Computed values

1. Cd2HfO4 in C2/m, +2.25% (001) biaxial strain: PBEsol energy relative to the unstrained cell 5.284 meV/atom, mean in-plane stress, positive in tension 2.643 GPa
2. Pb3Sn2SeTe4 in I4mm, +2.4% [100] uniaxial strain, lateral dimensions fixed: PET-OMAD-S (machine-learned potential) energy relative to the unstrained cell 3.841 meV/atom, uniaxial stress, positive in tension 1.593 GPa
3. AgCNS in R3m, +1% uniaxial deformation along [1-100]: PBEsol energy relative to the unstrained cell 0.085 meV/atom, uniaxial stress, positive in tension 0.128 GPa
4. SrNiAuCd in R3m, +3% biaxial strain in the (11-20) plane: PBEsol (remark: doubtful) energy relative to the unstrained cell 7.996 meV/atom
5. MgCd4S2Se3 in R3m, -1.5% uniaxial deformation along [0001]: r2SCAN+rVV10 energy relative to the unstrained cell 1.175 meV/atom, uniaxial stress, positive in tension -0.933 GPa
6. baddeleyite-type HfO2, -1.2% uniaxial deformation along [100]: PET-MAD-S 1.6 (machine-learned potential) energy relative to the unstrained cell 1.235 meV/atom, uniaxial stress, positive in tension -2.783 GPa
7. ordered Sn0.5Ge0.25Si0.25 in C2, +2.4% uniaxial deformation along [100]: LAK energy relative to the unstrained cell 4.903 meV/atom, uniaxial stress, positive in tension 2.202 GPa
8. Se2S in C2, -1.2% biaxial strain in the (010) plane: r2SCAN+D3(BJ) energy relative to the unstrained cell 1.538 meV/atom, mean in-plane stress, positive in tension -0.755 GPa
9. antiperovskite Gd3AlC, -1.2% (001) biaxial strain: SevenNet-0 (machine-learned potential) energy relative to the unstrained cell 3.468 meV/atom, mean in-plane stress, positive in tension -1.997 GPa
10. FeN4 in P-1, -3% (001) biaxial strain: PET-OMat-S (machine-learned potential) energy relative to the unstrained cell 28.53 meV/atom, mean in-plane stress, positive in tension -21.75 GPa
11. Mg2SiO4 in P-3m1, +0.5% (0001) biaxial strain: PBEsol energy relative to the unstrained cell 0.255 meV/atom, mean in-plane stress, positive in tension 1.144 GPa
12. BeZnSTe in R3m, -0.8% uniaxial deformation along [0001]: mBEEF energy relative to the unstrained cell 0.437 meV/atom, uniaxial stress, positive in tension -0.951 GPa
13. GaAl2N3 in I4/mmm, +1.6% biaxial strain in the (001) plane, other dimensions held: LDA energy relative to the unstrained cell 7.900 meV/atom, mean in-plane stress, positive in tension 8.829 GPa
14. Sc2Se3 in Pnma, +4.5% (001) biaxial strain: r2SCAN+rVV10 energy relative to the unstrained cell 33.94 meV/atom, mean in-plane stress, positive in tension 5.230 GPa
15. ordered Cd0.5Zn0.5S in P-4m2, +1.6% uniaxial deformation along [001]: MS1 energy relative to the unstrained cell 1.026 meV/atom, uniaxial stress, positive in tension 1.008 GPa
16. Sr2PbO4-type Cd2SnO4, +2.25% [001] uniaxial strain, lateral dimensions fixed: PBEsol energy relative to the unstrained cell 5.040 meV/atom, uniaxial stress, positive in tension 5.553 GPa
17. Sn3TeSe8 in R-3m, +0.75% shear, axes [11-20] and [0001]: BEEF-vdW energy relative to the unstrained cell 0.013 meV/atom, shear stress 0.017 GPa
18. Ga2AlAs3 in P3m1, +2.4% (0001) biaxial strain: r2SCAN energy relative to the unstrained cell 13.71 meV/atom, mean in-plane stress, positive in tension 3.842 GPa
19. ordered GaSe0.75S1.25 in P1, (001)-plane biaxial strain: +2.4%, cell clamped out of plane: r2SCAN energy relative to the unstrained cell 5.648 meV/atom, mean in-plane stress, positive in tension 1.461 GPa
20. BeO in I4/m, +1.5% (001) biaxial strain: r2SCAN energy relative to the unstrained cell 4.008 meV/atom, mean in-plane stress, positive in tension 5.647 GPa
21. Ca2Os2Ge2C in C2/m, +1.2% shear strain between [010] and [001]: PET-OMAD-S (machine-learned potential) energy relative to the unstrained cell 0.457 meV/atom, shear stress 0.656 GPa
22. ZnTe in P6422, +1.5% uniaxial deformation along [0001]: PBEsol energy relative to the unstrained cell 1.188 meV/atom, uniaxial stress, positive in tension 1.019 GPa
23. ordered MgSe0.25Te0.75 in I-42m, +1.6% (001) biaxial strain: PBEsol energy relative to the unstrained cell 1.632 meV/atom, mean in-plane stress, positive in tension 0.516 GPa
24. Y2CS in R3m, -2.25% biaxial strain in the (11-20) plane, other dimensions held: r2SCAN energy relative to the unstrained cell 17.43 meV/atom, mean in-plane stress, positive in tension -6.713 GPa
25. antiperovskite Ti3InN, +1% (001) biaxial strain: PET-OMat-S (machine-learned potential) energy relative to the unstrained cell 1.181 meV/atom, mean in-plane stress, positive in tension 1.301 GPa
26. B4P3N in Imm2, +3% biaxial strain in the (010) plane, other dimensions held: GFN1-xTB (tight binding) energy relative to the unstrained cell 46.76 meV/atom, mean in-plane stress, positive in tension 16.37 GPa
27. Ca3S2Te in P-3m1, -0.75% (0001) biaxial strain: r2SCAN energy relative to the unstrained cell 1.036 meV/atom, mean in-plane stress, positive in tension -0.777 GPa
28. SrZnC2O6 in R-3, (10-10)-plane biaxial strain: +1.5%, cell clamped out of plane: PBEsol energy relative to the unstrained cell 3.110 meV/atom, mean in-plane stress, positive in tension 2.777 GPa
29. hexagonal delafossite YCuO2, (0001)-plane biaxial strain: +1%, cell clamped out of plane: PBEsol energy relative to the unstrained cell 2.377 meV/atom, mean in-plane stress, positive in tension 2.478 GPa
30. ordered Al1.5Ga0.5O3 in Pc, -1% uniaxial deformation along [010]: PET-OMat-S (machine-learned potential) energy relative to the unstrained cell 0.981 meV/atom, uniaxial stress, positive in tension -3.587 GPa
31. paraelectric BaAl2O4, +5.4% shear, axes [1-100] and [0001]: PET-OMAD-S (machine-learned potential) energy relative to the unstrained cell 3.005 meV/atom, shear stress 1.406 GPa
32. In3Al2GaSb6 in P31m, -0.75% (0001) biaxial strain: PBEsol energy relative to the unstrained cell 1.152 meV/atom, mean in-plane stress, positive in tension -0.786 GPa